Calculated properties

AlO$_6$Y$_3$ in R-3, under 9 GPa pressure by PET-MAD-S 1.6 (machine-learned potential) => H − H(R3) -64.43 meV atom⁻¹